Simulation summary

PBEsol predicts that Fe3NiB2 in Fmm2 (+1% biaxial strain in the (001) plane) has a DOS near EF (about ±0.2 eV) of 0.726 states/eV per atom, a spin polarization around the Fermi energy of -17.84 % and a largest atomic spin magnetic moment of 1.922 μB.